First-principles data

When the (10-10) facet of Sc$_2$Au$_3$In (P-3m1) (8.2 Å thick layer) is calculated with r2SCAN meta-GGA, the work function Φ is 3.93 eV.